{"compound": "Al2B2P3Sb(11-20) surface", "space_group": "R3m", "system": "3.7 Å slab", "method": "DFT (PBEsol)", "surface energy [J/m²]": 0.67}
{"compound": "barium copper sulfide fluoride(100) surface", "space_group": "P4/nmm", "system": "8.1 Å slab", "method": "r2SCAN meta-GGA", "surface energy [J/m²]": 0.49}
{"compound": "RuRhAlSi(110) surface", "space_group": "F-43m", "system": "8.3 Å slab", "method": "vdW-DF3-opt1", "remark": "doubtful: it includes the strain energy of another functional's geometry", "surface energy [J/m²]": 1.83}
{"compound": "Ba2MnB2O6(100) surface", "space_group": "C2/m", "system": "12.5 Å slab", "method": "r2SCAN+rVV10", "remark": "not the ground state; doubtful: it includes the strain energy of another functional's geometry", "surface energy [J/m²]": 0.96}
{"compound": "Y3Cu2(100) surface", "space_group": "Cmmm", "system": "8.9 Å slab", "method": "DFT-LDA", "remark": "doubtful: it includes the strain energy of another functional's geometry", "surface energy [J/m²]": 1.25}
{"compound": "AuCu5(100) surface", "space_group": "Cmmm", "system": "9.2 Å slab", "method": "rMS-RPBEl", "remark": "doubtful: it includes the strain energy of another functional's geometry", "surface energy [J/m²]": 1.49}
{"compound": "Zr2In", "space_group": "C2/m", "system": "(001) surface, 6.9 Å film", "method": "PET-MAD-S 1.6 (machine-learned potential)", "surface energy [J/m²]": 1.55}
{"compound": "HfAgZn(001) surface", "space_group": "P4/nmm", "system": "10.7 Å slab", "method": "MS0", "remark": "doubtful: it includes the strain energy of another functional's geometry", "surface energy [J/m²]": 2.51}
{"compound": "Zr6In2N", "space_group": "Fm-3m", "system": "(111) surface, 5.1 Å film", "method": "optPBE-vdW", "remark": "doubtful: it includes the strain energy of another functional's geometry", "surface energy [J/m²]": 1.62}
{"compound": "MgOsO4(010) surface", "space_group": "Cmmm", "system": "9.7 Å slab", "method": "r2SCAN meta-GGA", "surface energy [J/m²]": 0.87}
{"compound": "Ta5NbMo6(001) surface", "space_group": "Immm", "system": "6.8 Å slab", "method": "DFT-LDA", "remark": "doubtful: it includes the strain energy of another functional's geometry", "surface energy [J/m²]": 3.41}
{"compound": "FrLiPo", "space_group": "P4/nmm", "system": "(100) surface, 10.3 Å film", "method": "DFT (PBEsol)", "surface energy [J/m²]": 0.26}